Relaxed structures from a DFT study of Al on Si's site near the interface of SiO2 on the polar faces of Al0.25Ga0.75N

They can include metastable forms and reference structures, such as a clean host or a free molecule. Learned potentials proposed many of the starting structures, and made any amorphous part.

A periodic cell (Al21Ga59H6N75O73Si32, charge -1), relaxed in HSE06:
266
Lattice="11.4786 0 0 -0.4415 11.4701 0 0.8757 -0.6175 24.9292" pbc="T T T"
N 8.502 7.155 0.519
N 2.319 8.822 0.466
N 4.644 11.04 0.613
N 9.416 4.135 0.707
N 3.309 5.697 0.742
N 0.172 6.427 0.715
N 5.433 7.914 0.716
N 6.251 4.873 0.769
N 1.901 0.394 0.892
N 10.391 1.113 0.949
N 7.24 1.886 0.892
N 1.051 3.375 0.868
N 10.771 9.54 0.866
N 7.803 10.304 0.88
N 4.148 2.675 0.97
Ga 10.307 7.689 1.242
Ga 4.105 9.28 1.231
Ga 3.765 0.826 1.32
Ga 11.171 4.683 1.342
Ga 8.041 5.385 1.265
Ga 1.932 7.018 1.267
Ga 7.234 8.493 1.322
Al 1.071 10.043 1.285
Ga 6.811 0.065 1.365
Ga 9.031 2.371 1.418
Ga 2.803 3.956 1.437
Al 5.032 6.154 1.391
Al 0.612 1.635 1.467
Ga 5.923 3.151 1.515
Al 9.508 10.835 1.451
N 10.293 7.704 3.225
N 4.127 9.212 3.237
N 1.123 9.967 3.21
N 6.795 0.073 3.318
N 3.749 0.84 3.298
N 0.648 1.63 3.332
N 11.19 4.676 3.294
N 8.054 5.433 3.256
N 5.026 6.203 3.293
N 1.991 6.999 3.264
N 7.179 8.468 3.273
N 9.468 10.778 3.325
N 8.995 2.389 3.364
N 5.93 3.19 3.427
N 2.828 3.983 3.373
Ga 1.972 0.311 3.877
Ga 10.347 1.108 3.933
Ga 1.05 3.423 3.949
Ga 9.413 4.196 3.929
Al 6.34 4.961 3.928
Al 3.28 5.736 3.913
Ga 0.185 6.467 3.877
Ga 8.534 7.206 3.901
Al 5.443 7.974 3.873
Al 2.404 8.743 3.887
Ga 10.806 9.484 3.866
Ga 7.682 10.258 3.921
Ga 4.595 11.005 3.925
Ga 7.231 1.858 3.975
Ga 4.142 2.64 3.952
N 1.963 0.327 5.825
N 6.349 4.962 5.823
N 3.257 5.744 5.816
N 5.439 8.014 5.785
N 2.428 8.727 5.815
N 10.801 9.499 5.815
N 10.345 1.099 5.869
N 7.216 1.827 5.911
N 4.138 2.637 5.892
N 1.018 3.431 5.881
N 9.466 4.203 5.877
N 0.21 6.439 5.853
N 8.548 7.234 5.855
N 7.649 10.296 5.879
N 4.623 10.996 5.89
Al 1.952 6.971 6.421
Ga 9.458 10.767 6.448
Al 6.791 0.074 6.484
Ga 3.723 0.828 6.479
Ga 0.643 1.609 6.472
Ga 9.008 2.385 6.456
Ga 5.921 3.175 6.489
Ga 2.804 3.947 6.455
Al 11.208 4.685 6.453
Ga 8.104 5.451 6.519
Ga 5.035 6.236 6.502
Ga 10.329 7.732 6.461
Ga 7.199 8.495 6.498
Al 4.167 9.242 6.451
Ga 1.081 10.02 6.456
N 11.211 4.657 8.336
N 1.957 6.951 8.321
N 6.79 0.095 8.378
N 3.702 0.874 8.431
N 0.681 1.565 8.415
N 9.009 2.373 8.373
N 5.895 3.218 8.442
N 2.838 3.909 8.388
N 10.306 7.762 8.407
N 4.207 9.22 8.363
N 1.096 10.084 8.421
N 9.47 10.754 8.383
N 8.063 5.432 8.47
N 5.089 6.235 8.495
N 7.162 8.47 8.461
Al 4.144 2.666 8.937
Ga 0.147 6.453 8.935
Ga 2.41 8.75 8.913
Al 1.989 0.359 9.049
Ga 10.34 1.088 8.97
Ga 7.239 1.898 9.016
Ga 1.06 3.38 9.033
Ga 9.445 4.153 9.015
Ga 3.304 5.675 9.027
Ga 7.69 10.271 8.999
Ga 4.591 11.03 9.022
Al 6.347 4.942 9.138
Ga 8.543 7.229 9.103
Ga 10.808 9.528 9.081
Al 5.451 7.997 9.15
N 4.117 2.718 10.769
N 2.391 8.676 10.844
N 10.333 1.103 10.868
N 9.465 4.093 10.923
N 0.185 6.48 10.855
N 7.731 10.281 10.911
N 2.031 0.38 10.997
N 7.289 1.905 10.961
N 1.02 3.299 10.976
N 3.231 5.716 11.003
N 8.566 7.232 11.039
N 4.566 11.012 11.002
N 6.343 4.924 11.101
N 5.375 8.068 11.136
N 10.864 9.572 11.077
Al 1.904 6.944 11.172
Ga 6.828 0.102 11.508
Ga 3.846 0.993 11.506
Al 0.581 1.527 11.548
Al 9.057 2.356 11.543
Ga 11.227 4.664 11.521
Ga 5.853 3.069 11.566
Ga 2.778 3.884 11.641
Ga 1.217 10.042 11.571
Ga 9.466 10.822 11.553
Ga 8.194 5.397 11.661
Ga 10.363 7.728 11.738
Ga 7.25 8.533 11.675
Al 3.976 9.326 11.652
Ga 4.994 6.21 11.806
O 5.115 1.946 13.001
O 2.747 9.724 13.087
O 11.745 0.932 13.158
O 9.35 2.116 13.23
H 2.837 3.791 13.161
O 11.423 5.157 13.247
O 6.978 -0.081 13.273
H 10.565 7.84 13.257
O 8.746 5.247 13.365
O 7.564 8.909 13.437
O 4.956 6.066 13.628
O 9.118 11.03 13.702
Si 10.335 1.071 13.946
Si 7.532 10.399 14.027
Si 10.127 5.231 14.192
Si 5.237 2.242 14.619
O 6.417 3.38 14.742
O 3.244 7.688 14.672
Si 3.025 9.28 14.687
O 4.439 10.002 14.923
Si 4.124 6.35 14.986
O 3.75 2.685 15.056
O 10.219 3.973 15.189
O 10.129 6.527 15.187
O 3.019 5.187 15.259
O 5.628 0.985 15.538
O 10.667 1.442 15.474
O 6.957 10.47 15.543
O 1.201 3.2 15.696
O 1.877 9.661 15.739
Si 2.743 3.692 15.828
O 7.791 5.566 15.862
Si 5.409 10.891 15.863
Si 11.113 2.933 16.007
Si 7.154 4.058 16.039
O 5.052 6.557 16.331
Si 8.972 6.648 16.297
O 8.674 8.247 16.507
O 10.918 9.712 16.599
O 8.173 2.995 16.705
O 5.954 4.245 17.101
Si 0.978 9.416 17.11
Si 9.508 9.386 17.331
O 3.122 3.629 17.364
O 4.957 10.552 17.361
O 10.645 3.045 17.559
O 8.617 10.718 17.616
Si 5.579 5.719 17.658
O 9.454 6.155 17.757
O 1.119 7.981 17.773
Si 9.09 2.95 18.054
O 1.42 10.585 18.185
O 6.91 6.242 18.471
Si 3.132 4.502 18.724
O 4.394 5.542 18.708
O 8.916 1.57 18.846
O 9.906 8.896 18.823
O 1.803 5.325 18.89
Si 8.413 5.749 18.931
Si 4.99 10.963 18.931
Si 8.517 0.02 18.951
O 8.575 4.133 19.045
O 4.519 0.817 19.145
O 6.948 -0.074 19.187
Al 1.389 6.977 19.212
Si 1.73 -0.436 19.743
O 3.462 3.347 19.802
O 4.564 9.68 19.823
O 2.12 1.119 19.993
O 2.74 7.728 20.013
Si 3.606 1.783 20.088
Si 9.985 9.782 20.183
O 11.261 10.757 20.235
O 8.837 6.442 20.316
O 11.52 6.795 20.331
O 8.73 10.786 20.251
Si 3.335 9.017 20.683
O 2.24 10.215 20.75
Si 10.158 7.061 21.057
O 9.949 8.66 21.321
O 4.346 1.836 21.528
O 5.851 -0.264 22.112
O 3.675 8.676 22.272
Si 5.269 1.13 22.611
O 10.069 6.423 22.595
O 5.366 4.182 23.248
O 6.173 8.612 23.196
O 11.493 4.255 23.318
O 1.578 7.302 23.285
O 6.44 1.927 23.409
O 10.227 1.891 23.413
O 8.789 4.061 23.415
O 2.768 4.68 23.382
O 7.402 6.224 23.442
O 1.577 0.865 23.547
Si 2.723 8.372 23.545
Ga 6.045 10.348 23.543
O 8.229 -0.581 23.622
O 4.69 6.595 23.574
O 8.729 8.307 23.629
Ga 7.027 3.7 23.739
Ga 1.203 5.562 23.664
Si 8.956 6.723 23.706
O 2.004 9.842 23.713
O 10.361 10.317 23.666
O 4.165 0.6 23.762
Si 10.224 3.437 23.816
Ga 11.308 0.563 23.889
Si 4.219 5.061 23.865
Si 6.161 7.213 23.868
Si 8.886 9.833 24.037
Si 2.742 -0.082 24.059
H 8.078 1.237 24.797
H 1.955 2.74 24.773
H 11.596 9.021 24.776
H 5.128 2.094 24.887

A periodic cell (Al21Ga59H6N75O73Si32, charge +3), relaxed in HSE06:
266
Lattice="11.4786 0 0 -0.4415 11.4701 0 0.8757 -0.6175 24.9292" pbc="T T T"
N 2.254 8.838 0.432
N 8.414 7.196 0.533
N 9.342 4.161 0.676
N 6.186 4.872 0.748
N 3.24 5.703 0.729
N 0.103 6.45 0.677
N 5.349 7.925 0.707
N 4.557 11.065 0.654
N 10.701 9.563 0.826
N 7.703 10.331 0.821
N 1.81 0.392 0.873
N 10.309 1.129 0.927
N 7.167 1.896 0.875
N 0.981 3.385 0.853
N 4.08 2.687 0.983
Ga 1.864 7.023 1.25
Ga 10.239 7.71 1.227
Ga 11.1 4.702 1.317
Ga 7.971 5.401 1.259
Ga 7.145 8.522 1.329
Ga 4.024 9.276 1.252
Al 0.997 10.043 1.292
Ga 6.749 0.095 1.405
Ga 3.664 0.854 1.354
Ga 8.958 2.399 1.401
Ga 2.727 3.97 1.444
Al 4.964 6.155 1.384
Al 9.423 10.85 1.417
Al 0.525 1.653 1.462
Ga 5.856 3.163 1.523
N 7.988 5.452 3.242
N 1.928 7.018 3.243
N 10.23 7.725 3.205
N 4.059 9.23 3.235
N 1.056 9.983 3.203
N 6.728 0.096 3.329
N 3.674 0.858 3.306
N 0.58 1.649 3.323
N 8.927 2.415 3.345
N 11.126 4.699 3.27
N 4.964 6.218 3.282
N 7.109 8.494 3.264
N 9.393 10.795 3.294
N 5.864 3.208 3.426
N 2.762 4.002 3.373
Ga 10.733 9.504 3.847
Ga 1.897 0.329 3.879
Ga 10.274 1.128 3.907
Ga 0.983 3.447 3.937
Ga 9.354 4.219 3.912
Al 6.277 4.981 3.924
Al 3.218 5.756 3.905
Ga 0.125 6.487 3.858
Ga 8.47 7.225 3.878
Al 5.378 7.987 3.868
Al 2.336 8.757 3.881
Ga 7.619 10.275 3.916
Ga 4.524 11.023 3.927
Ga 7.171 1.887 3.975
Ga 4.076 2.664 3.953
N 1.9 0.352 5.827
N 10.279 1.128 5.844
N 6.292 4.983 5.819
N 3.2 5.77 5.811
N 0.155 6.467 5.838
N 8.487 7.254 5.833
N 5.381 8.034 5.777
N 2.367 8.75 5.808
N 10.735 9.527 5.799
N 7.159 1.857 5.907
N 4.081 2.664 5.891
N 0.962 3.463 5.872
N 9.411 4.231 5.863
N 7.588 10.318 5.864
N 4.56 11.02 5.887
Ga 0.574 1.645 6.438
Ga 8.95 2.419 6.441
Ga 2.751 3.975 6.444
Al 11.151 4.716 6.438
Al 1.897 6.995 6.41
Ga 10.267 7.749 6.425
Al 4.109 9.262 6.437
Ga 1.019 10.037 6.432
Ga 9.391 10.8 6.418
Al 6.734 0.1 6.462
Ga 3.668 0.859 6.464
Ga 5.864 3.202 6.485
Ga 8.046 5.475 6.501
Ga 4.979 6.257 6.493
Ga 7.142 8.516 6.476
N 11.16 4.697 8.332
N 1.911 6.984 8.324
N 6.743 0.125 8.353
N 3.652 0.908 8.428
N 0.615 1.615 8.382
N 8.961 2.415 8.362
N 5.846 3.246 8.447
N 2.796 3.943 8.389
N 10.246 7.78 8.374
N 7.121 8.497 8.441
N 4.159 9.241 8.352
N 1.033 10.102 8.411
N 9.403 10.802 8.352
N 8.016 5.459 8.46
N 5.044 6.259 8.489
Ga 10.289 1.128 8.948
Al 4.104 2.7 8.937
Ga 0.104 6.49 8.917
Ga 2.371 8.778 8.9
Al 1.916 0.399 8.96
Ga 7.197 1.922 8.999
Ga 1.018 3.419 9.003
Ga 9.399 4.19 9.015
Ga 3.262 5.709 9.02
Ga 10.718 9.547 9.003
Ga 7.634 10.303 8.977
Ga 4.554 11.049 8.981
Al 6.306 4.971 9.136
Ga 8.496 7.251 9.082
Al 5.415 8.019 9.129
N 4.073 2.736 10.802
N 0.137 6.537 10.842
N 1.934 0.413 10.91
N 10.294 1.15 10.851
N 7.267 1.932 10.934
N 9.431 4.139 10.939
N 2.345 8.739 10.87
N 7.672 10.324 10.888
N 0.984 3.355 10.952
N 3.191 5.759 11.01
N 8.527 7.261 11.022
N 10.746 9.594 10.997
N 4.533 11.044 10.96
N 6.317 4.962 11.109
N 5.365 8.096 11.098
Al 1.861 6.994 11.182
Ga 3.741 0.963 11.324
Ga 1.069 10.08 11.303
Ga 6.766 0.155 11.515
Al 0.536 1.594 11.513
Al 9.011 2.391 11.546
Ga 11.199 4.721 11.504
Ga 9.397 10.875 11.518
Ga 5.845 3.112 11.578
Ga 2.744 3.929 11.633
Ga 8.153 5.449 11.697
Ga 10.303 7.765 11.708
Ga 7.215 8.573 11.661
Al 3.996 9.348 11.652
Ga 4.964 6.266 11.788
O 11.769 1.077 13.148
O 5.351 2.096 13.054
O 9.322 2.17 13.237
H 2.742 3.837 13.172
O 11.447 5.214 13.228
H 10.535 7.914 13.232
O 3.149 9.632 13.178
O 6.975 -0.132 13.263
O 8.774 5.392 13.406
O 7.664 8.93 13.406
O 4.913 6.238 13.611
O 9.182 11.09 13.608
Si 10.355 1.15 13.921
Si 7.629 10.426 13.977
Si 10.171 5.27 14.193
Si 5.4 2.325 14.653
Si 3.305 9.333 14.76
O 6.535 3.489 14.91
O 3.868 2.706 15.034
Si 4.197 6.396 15.043
O 3.299 7.753 15.045
O 10.257 3.977 15.149
O 4.7 9.975 15.18
O 3.107 5.21 15.293
O 10.277 6.506 15.285
O 10.7 1.479 15.475
O 7.232 10.581 15.536
O 5.796 1.052 15.559
O 2.06 9.957 15.642
O 1.28 3.23 15.66
Si 2.839 3.691 15.788
Si 5.695 10.992 15.916
Si 11.191 2.969 15.964
O 8.027 5.506 16.142
Si 7.276 4.025 16.242
O 5.255 6.486 16.304
Si 9.188 6.618 16.45
O 11.043 9.867 16.602
O 8.897 8.2 16.709
O 8.271 2.91 16.868
Si 1.139 9.763 16.934
O 3.22 3.598 17.335
O 6.085 4.223 17.321
Si 9.686 9.433 17.431
O 10.784 3.216 17.541
O 0.383 7.376 17.454
O 1.459 8.146 17.525
O 5.435 10.719 17.475
Si 5.64 5.731 17.702
O 8.738 10.696 17.777
O 9.753 6.112 17.981
Si 9.276 2.954 18.141
O 1.635 10.587 18.226
O 6.994 6.262 18.52
Si 3.133 4.544 18.632
O 4.313 5.685 18.619
O 1.674 5.192 18.689
Al 11.689 6.042 18.715
O 10.263 8.952 18.869
Si 5.777 -0.268 18.985
O 9.349 1.582 18.959
Si 8.802 0.078 19.125
O 4.744 0.981 19.112
O 8.718 4.139 19.134
Si 8.44 5.734 19.056
O 7.239 0.203 19.449
Si 1.978 -0.349 19.775
O 2.252 1.237 19.801
O 3.547 3.494 19.789
O 4.919 9.896 19.908
Si 3.722 1.918 19.98
O 11.313 6.342 20.34
Si 10.296 9.757 20.286
O 8.724 6.531 20.414
O 11.6 10.691 20.376
O 9.042 10.765 20.368
O 2.631 10.509 20.795
Si 10.11 6.962 21.17
O 10.258 8.564 21.347
Si 4.04 9.908 21.258
O 4.344 1.85 21.466
O 5.404 -0.467 22.217
O 3.714 8.655 22.221
Si 5.108 1.167 22.65
O 10.015 6.383 22.69
O 1.603 7.289 23.188
O 6.068 8.628 23.212
O 6.422 1.771 23.314
O 5.274 4.033 23.309
O 11.433 4.256 23.285
O 10.132 1.905 23.382
O 8.703 4.039 23.361
O 2.71 4.649 23.36
O 7.336 6.238 23.443
O 1.47 0.852 23.5
O 4.656 6.53 23.513
O 8.662 8.334 23.533
Si 2.71 8.374 23.517
O 7.664 10.886 23.498
Ga 1.159 5.557 23.644
O 2.057 9.882 23.591
O 10.251 10.354 23.603
Ga 6.975 3.642 23.74
Si 8.868 6.758 23.748
Ga 5.969 10.331 23.716
O 4.012 0.752 23.786
Si 10.152 3.451 23.785
Ga 11.208 0.589 23.877
Si 4.159 5.012 23.863
Si 6.084 7.206 23.867
Si 8.784 9.858 23.978
Si 2.635 -0.054 24.062
H 11.526 9.035 24.735
H 8.01 1.238 24.782
H 1.895 2.759 24.759
H 5.015 2.119 24.902

A periodic cell (Al20Ga59H6N75O73Si33), relaxed in r2SCAN:
266
Lattice="11.4786 0 0 -0.4415 11.4701 0 0.8757 -0.6175 24.9292" pbc="T T T"
N 2.287 8.828 0.433
N 8.48 7.171 0.451
N 4.598 11.05 0.629
N 9.381 4.144 0.669
N 6.225 4.863 0.732
N 3.279 5.696 0.727
N 0.144 6.437 0.672
N 5.4 7.906 0.681
N 10.737 9.557 0.824
N 7.748 10.321 0.795
N 1.847 0.391 0.87
N 10.348 1.119 0.921
N 7.206 1.881 0.863
N 1.017 3.377 0.851
N 4.117 2.677 0.966
Ga 8.015 5.401 1.239
Ga 10.276 7.699 1.216
Ga 4.072 9.261 1.242
Ga 3.706 0.841 1.349
Ga 11.136 4.695 1.325
Ga 1.899 7.012 1.26
Ga 7.208 8.498 1.29
Al 1.032 10.041 1.299
Ga 6.788 0.075 1.395
Ga 8.996 2.387 1.409
Ga 2.764 3.961 1.448
Al 5.006 6.147 1.38
Al 9.457 10.841 1.421
Al 0.563 1.645 1.468
Ga 5.897 3.154 1.517
N 8.024 5.45 3.229
N 1.964 7.012 3.247
N 10.266 7.721 3.197
N 7.151 8.485 3.241
N 4.097 9.221 3.227
N 1.091 9.978 3.203
N 6.765 0.085 3.319
N 3.712 0.849 3.3
N 0.613 1.64 3.325
N 8.963 2.404 3.347
N 11.161 4.691 3.272
N 5 6.213 3.276
N 9.428 10.79 3.295
N 5.901 3.201 3.419
N 2.797 3.994 3.371
Ga 1.932 0.325 3.899
Ga 10.31 1.119 3.938
Ga 9.385 4.213 3.926
Al 6.314 4.977 3.929
Al 3.254 5.749 3.916
Ga 0.154 6.483 3.876
Ga 8.509 7.223 3.892
Al 5.421 7.984 3.874
Al 2.371 8.756 3.895
Ga 10.768 9.499 3.869
Ga 7.656 10.266 3.933
Ga 4.562 11.016 3.942
Ga 7.206 1.876 3.987
Ga 4.112 2.654 3.967
Ga 1.016 3.436 3.957
N 1.936 0.348 5.835
N 6.325 4.983 5.82
N 3.231 5.768 5.814
N 0.186 6.464 5.846
N 8.525 7.258 5.843
N 5.415 8.037 5.783
N 2.405 8.749 5.814
N 10.775 9.524 5.812
N 10.317 1.12 5.866
N 7.191 1.847 5.913
N 4.113 2.658 5.895
N 0.992 3.454 5.882
N 9.442 4.225 5.869
N 7.623 10.318 5.881
N 4.598 11.016 5.897
Al 1.928 6.996 6.434
Al 6.767 0.097 6.505
Ga 3.698 0.851 6.501
Ga 0.614 1.633 6.49
Ga 8.983 2.409 6.472
Ga 5.898 3.198 6.505
Ga 2.779 3.972 6.471
Al 11.183 4.712 6.463
Ga 8.082 5.476 6.525
Ga 5.01 6.258 6.519
Ga 10.305 7.755 6.473
Ga 7.177 8.515 6.514
Al 4.141 9.263 6.474
Ga 1.057 10.039 6.478
Ga 9.434 10.79 6.467
N 11.193 4.694 8.341
N 1.939 6.985 8.328
N 6.77 0.126 8.395
N 3.682 0.905 8.447
N 0.659 1.597 8.426
N 8.986 2.404 8.385
N 5.873 3.245 8.45
N 2.819 3.94 8.4
N 10.289 7.794 8.417
N 4.184 9.25 8.386
N 1.08 10.112 8.439
N 9.451 10.787 8.396
N 8.046 5.466 8.471
N 5.067 6.266 8.508
N 7.144 8.502 8.473
Ga 10.319 1.122 8.997
Ga 7.216 1.931 9.047
Al 4.125 2.697 8.964
Ga 9.429 4.189 9.03
Ga 0.134 6.487 8.966
Ga 2.388 8.775 8.959
Ga 7.673 10.304 9.026
Al 1.969 0.391 9.074
Ga 1.039 3.416 9.053
Al 6.332 4.969 9.144
Ga 3.276 5.708 9.055
Ga 8.528 7.262 9.122
Ga 10.79 9.562 9.106
Ga 4.57 11.065 9.057
Al 5.433 8.03 9.174
N 4.101 2.754 10.795
N 10.319 1.151 10.895
N 9.449 4.134 10.933
N 0.174 6.52 10.882
N 2.377 8.711 10.9
N 7.719 10.323 10.937
N 2.011 0.424 11.014
N 7.267 1.947 10.995
N 1.006 3.345 10.99
N 3.215 5.748 11.033
N 4.551 11.055 11.041
N 6.338 4.952 11.09
N 8.555 7.274 11.059
N 10.848 9.617 11.098
N 5.364 8.108 11.163
Al 1.89 6.977 11.257
Ga 6.816 0.141 11.541
Ga 11.208 4.702 11.546
Ga 3.823 1.037 11.56
Al 0.571 1.579 11.578
Al 9.039 2.404 11.575
Ga 5.829 3.113 11.613
Ga 1.201 10.094 11.621
Ga 9.458 10.872 11.587
Ga 2.762 3.916 11.679
Ga 8.177 5.434 11.677
Ga 7.243 8.574 11.71
Al 3.964 9.369 11.693
Ga 5 6.231 11.799
Ga 10.351 7.772 11.764
O 5.044 2.02 13.067
O 2.697 9.874 13.132
O 11.755 1.016 13.199
H 2.797 3.79 13.195
O 6.996 -0.015 13.309
O 9.345 2.188 13.26
O 11.407 5.184 13.274
H 10.571 7.9 13.272
O 8.718 5.275 13.379
O 7.584 8.97 13.468
O 5.043 5.942 13.602
O 9.15 11.099 13.735
Si 10.348 1.169 13.996
Si 7.575 10.468 14.052
Si 10.103 5.289 14.215
O 3.364 7.717 14.328
Si 5.195 2.341 14.685
Si 3.098 9.278 14.654
O 6.417 3.441 14.758
Si 4.154 6.382 14.878
O 4.513 10.011 14.88
O 10.086 6.637 15.137
O 3.765 2.838 15.239
O 2.99 5.312 15.228
O 10.151 4.065 15.25
O 10.655 1.557 15.52
O 5.582 1.037 15.557
O 7.017 10.57 15.577
O 1.182 3.247 15.672
Si 5.446 10.948 15.816
Si 2.662 3.862 15.887
O 7.758 5.7 15.864
O 2.104 9.397 15.906
Si 7.124 4.183 16.037
Si 11.098 3.07 16.072
O 5.025 6.732 16.234
Si 8.968 6.787 16.271
O 8.781 8.428 16.453
O 11.185 9.643 16.722
O 8.103 3.118 16.763
O 5.874 4.408 17.055
Si 1.207 9.277 17.284
Si 9.684 9.468 17.326
O 5.013 10.559 17.323
O 0.393 5.574 17.366
O 2.908 3.922 17.459
O 10.597 3.08 17.618
Si 5.537 5.907 17.571
O 8.925 10.894 17.592
O 9.338 6.36 17.777
Si 9.047 3.083 18.092
O 1.29 7.937 18.173
O 1.772 10.472 18.277
O 6.827 6.422 18.431
O 4.358 5.814 18.642
Si 0.794 6.368 18.625
Si 5.638 -0.436 18.838
Si 3.184 4.714 18.826
O 9.98 8.948 18.836
Si 8.74 0.115 18.938
O 8.861 1.711 18.922
Si 8.303 5.905 18.916
O 7.181 -0.199 19.13
O 4.796 0.934 19.097
O 8.515 4.293 19.059
O 2 5.574 19.464
Si 1.988 -0.371 19.748
O 2.295 1.228 19.747
O 3.731 3.481 19.745
O 4.751 9.8 19.846
Si 3.77 1.898 19.932
O 11.29 6.596 19.991
Si 10.202 9.826 20.18
O 9.021 10.931 20.247
O 8.66 6.624 20.322
O 11.558 10.704 20.26
Si 10.104 7.058 20.941
O 2.568 10.572 20.927
Si 3.983 9.901 21.25
O 10.185 8.657 21.284
O 4.348 1.813 21.45
O 5.456 -0.497 22.156
O 3.723 8.659 22.256
O 10.057 6.409 22.49
Si 5.146 1.13 22.608
O 1.605 7.287 23.196
O 6.117 8.609 23.183
O 6.463 1.742 23.278
O 5.292 3.987 23.319
O 8.738 4.029 23.348
O 11.453 4.264 23.276
O 10.168 1.892 23.369
O 2.737 4.641 23.359
O 7.395 6.224 23.389
O 1.515 0.871 23.497
O 4.715 6.499 23.491
O 8.719 8.322 23.508
Si 2.71 8.374 23.53
O 7.706 10.871 23.466
Ga 1.183 5.555 23.632
Si 8.954 6.736 23.621
O 2.028 9.866 23.621
O 10.302 10.353 23.579
Ga 7.008 3.62 23.723
Ga 6.005 10.315 23.677
O 4.069 0.694 23.766
Si 10.186 3.438 23.777
Si 6.144 7.184 23.835
Ga 11.252 0.584 23.873
Si 4.191 4.996 23.86
Si 8.835 9.846 23.945
Si 2.666 -0.062 24.054
H 11.563 9.028 24.731
H 8.054 1.226 24.768
H 1.93 2.756 24.755
H 5.048 2.114 24.884
